Calculated properties

crystal; space group; system; observed; functional; remark; result
Ni2AuIn2; P3m1; Pd substituting for Au (6-fold site), 1 in 6; -; PET-OMat-S (machine-learned potential); -; substitutional energy 0.07 eV
Al2Ga2Sr3; C2/m; thallium on the aluminum site, 1 of 8 replaced; -; r2SCAN+rVV10; -; electronic density of states near the Fermi level (within about 0.4 eV) 0.548 states/eV per atom
Ga7InP6Sb2; Pm; neutral phosphorus monovacancy (site 3 of 6), 32-atom supercell; -; HSE06; -; calculated energy of the lowest unoccupied state relative to the highest occupied state 0.000 eV
NiSO; P4/nmm; -; -; PBEsol; -; atomic volume 12.5 Å^3/atom
(1 0 0) CdBeSe2 surface; Pna21; 10.1 Å thin film; -; r²SCAN; -; E_vac − E_CBM 3.66 eV
Au2Rb5KBr4; C2/m; -; -; r²SCAN; -; formation energy from the elements -1.47 eV/atom
UPS; P4/nmm; -; ordered moment = 1.6 μB (ZrSiS type, for U); HSE06; -; largest atomic spin magnetic moment 2.027 Bohr magnetons
(1 0 0) NiYSiN surface; P4/nmm; 5.4 Å thin film; -; HSE06; doubtful; electronic density of states near the Fermi level (within about 0.2 eV) 0.277 states/eV per atom
InGaZnO4; R3m; Tl substituting for Zn, 1 in 4; -; r2SCAN+SOC; -; substitutional energy 3.22 eV
CuSnBaSe3; P21/m; -; -; r²SCAN; doubtful: the cells may differ in a second way, such as a distortion that only some of them made, so their differences needn't come from the stated change; calculated electronic band gap 0.00 eV
Al3In2BAs6; Cm; neutral aluminum monovacancy (site 1 of 3), 36-atom supercell; -; HSE06; -; "calculated maximum gap around the Fermi energy 0.785 eV; calculated energy of the lowest unoccupied state relative to the highest occupied state 0.000 eV"
HP2-SiS2; P21/c; -; -; LDA; -; "calculated maximum gap around the Fermi energy 2.695 eV; calculated energy of the lowest unoccupied state relative to the highest occupied state 2.695 eV"
(1 1 1) CrSc2H6 surface; Fm-3m; 15.0 Å thin film; -; HLE16; -; ionization energy 3.85 eV
Pd2Si; P31m; gallium on the palladium site (11-fold site), 1 of 18 replaced; -; PBEsol; -; substitutional energy 1.15 eV
GaPd2Sr2; -; (100) slab, thickness: approx. 10 Å, indexing: ordered cell, substitution: Eu for outermost Sr; -; r²SCAN; -; work function Φ 2.82 eV
AlAg2; P2/m; lithium on the silver site (next to 10 Ag and 2 Al), 1 of 16 replaced; -; r²SCAN; -; "cell length a 4.927 Å; cell parameter along the b axis 2.878 Å; c-axis lattice parameter 7.129 Å; average distance from the dopant site to its 12 nearest neighbors 2.843 Å; atomic volume change ΔΩ/Ω0 -0.926 %"
SrBiBS4; P-1; neutral Sr vacancy, 28-atom cell, from the pure elements; -; r2SCAN+rVV10; doubtful: it includes the strain energy of another functional's geometry; E_form 6.75 eV
AlCuLaSi2; I-4m2; -; -; PBEsol; -; formation energy from the elements -0.53 eV/atom
Sc2HfZr3Al6; Imm2; -; -; PET-OMAD-S (machine-learned potential); -; "GH 50.39 GPa; Young's modulus E in the Hill approximation 127.9 GPa; max. Γ phonon freq. (computed cell) 318.9 cm-1; enthalpy of mixing ΔH_mix from the Imma end members ScZr2Al3 and ScHf2Al3 1.255 meV/atom; Poisson's ratio (Voigt–Reuss–Hill average) 0.269; longitudinal acoustic velocity (polycrystalline average) 5.534 km/s"
Al2GeTe; I-42d; Se substituting for Te, 1 in 10; -; r²SCAN; -; "cell length a 5.955 Å; c-axis lattice parameter 11.93 Å; average distance from the dopant site to its 4 nearest neighbors 2.600 Å; atomic volume change ΔΩ/Ω0 -1.181 %"
Al2Se5; C2/m; sheet, 1 layer; -; rVV10; -; calculated electronic band gap 1.43 eV
Lu2SiO5; P21/c; Ni substituting for Si, 1 in 4; -; PBEsol+U; -; "net μ_spin per cell 3.985 Bohr magnetons; largest atomic spin magnetic moment 2.108 Bohr magnetons"
Sb6S2Se4Te3; P1; -; -; PBEsol+D3(BJ); -; "calculated maximum gap around the Fermi energy 0.244 eV; calculated energy of the lowest unoccupied state relative to the highest occupied state 0.244 eV"
(1 0 0) Hg4MgSeTe4 surface; Imm2; 6.8 Å thin film; -; PBEsol; -; calculated electronic band gap 0.81 eV